amorphous HfO2 with a surface F density of 6.7 nm⁻², MoCl5 adsorbed on a full inhibitor layer of butanethiol (bound by BuSH + F* → C4H9S* + HF; 4.2 per nm²), less one molecule per cell,, supercell area of 1.19 nm² by r2SCAN+rVV10 (remark: one patch of a glass that a learned potential made; the slab has a lower form) -> shortest distance from the molecule's Mo to the surface's F 2.16 Å, height of the precursor's Mo above the undisturbed layer's top heavy atom -1.7 Å, net Bader charge of the adsorbed molecule -0.08 e
clean (110) facet of W, reaction WOCl4 → WOCl3* + Cl* at a full inhibitor layer of butanethiol (bound by BuSH → C4H9S* + ½ H2; 6.1 per nm²), 1.48 nm² slab cell, gas phase at 10 Pa by transition-state theory on rev-vdW-DF2//r2SCAN+rVV10 (remark: not checked against measurements; from a constrained structure, not a true saddle; the adsorbed precursor is ionized, so this holds only at about one per cell; the inhibitors move aside, over an unknown barrier; the top may be a constrained point on the way into the layer; the top of the way in, as none of the reaction's own was located; with estimated vibrations) -> Arrhenius activation energy of the reaction from the adsorbed state (400 °C) 3.90 eV, log10 of the rate constant of the reaction from the adsorbed state in s⁻¹ (400 °C) -17.0
clean (111) facet of Cu, reaction Ru(tmm)(CO)3 → Ru(CO)3* + tmm* (Ru(tmm)(CO)3 = tricarbonyl(trimethylenemethane)ruthenium) at a full inhibitor layer of benzenethiol (bound by PhSH → C6H5S* + ½ H2; 5.4 per nm²), less one molecule per cell,, 1.48 nm² slab cell, gas phase at 10 Pa by transition-state theory on rev-vdW-DF2//r2SCAN+rVV10 (remark: not checked against measurements; a lower path may exist; from a constrained structure, not a true saddle; includes a rearrangement of the surface; the inhibitors move aside, over an unknown barrier; the top may be a constrained point on the way into the layer; with estimated vibrations) -> log10 of the rate constant of the reaction from the adsorbed state in s⁻¹ (250 °C) -29.3, log10 of the reaction probability per collision (250 °C) -44.5
α-cristobalite SiO2(101) with 4.9 single silanols per nm², reaction O-H* + MoCl5 → O-MoCl4* + HCl at a full inhibitor layer of (dimethylamino)trimethylsilane (bound by SiMe3(NMe2) + H* → SiC3H9* + C2H7N; 2.5 per nm²), 1.63 nm² cell by HSE06-D3(BJ)//r2SCAN+rVV10 (remark: not checked against measurements) -> transition-state energy (relative to the separated reactants) 1.35 eV, activation barrier (from the adsorbed state) 1.96 eV, shift of the transition-state energy by the inhibitor (inhibited less uninhibited surface, each at its best site) 2.43 eV, reaction energy (from the separated reactants to the adsorbed products) 0.77 eV, reaction energy (from the separated reactants to the separated products) 0.31 eV
TiN(111), with a full layer of O in the places of the next N, and H on one O in three, carrying the product of O-H* + Ru(dmbd)(CO)3 → O-Ru(CO)3(dmbd·H)*, reaction Ru(CO)3(dmbd·H)* + H2 → Ru(CO)2(dmbd·H)(H2)* + CO, 0.93 nm² slab cell, gas phase at 10 Pa by transition-state theory on rev-vdW-DF2//r2SCAN+rVV10 (remark: not checked against measurements; a structure isn't fully relaxed) -> log10 of the reverse rate constant in s⁻¹ (250 °C) 11.3, Arrhenius activation energy of desorption of the gaseous product (250 °C) 0.21 eV, log10 of the rate constant of desorption of the gaseous product in s⁻¹ (250 °C) 12.4
Ru(0001) at full monolayer H* coverage on fcc sites, reaction Hf(NEtMe)4 → C12H31HfN4* + H* (by C-H scission; Hf(NEtMe)4 = tetrakis(ethylmethylamido)hafnium), 1.01 nm² slab cell, gas phase at 10 Pa by transition-state theory on rev-vdW-DF2//r2SCAN+rVV10 (remark: this method missed its lab check on sticking probabilities; another reaction may be faster; assumes that the H is carried off; crowded by its periodic images) -> log10 of the net rate per site in s⁻¹, ignoring competing reactions (150 °C) -3.2, log10 of the net rate per site in s⁻¹, ignoring competing reactions (250 °C) -3.2, log10 of the net rate per site in s⁻¹, ignoring competing reactions (350 °C) -3.2, log10 of the net rate per site in s⁻¹, ignoring competing reactions (450 °C) -3.1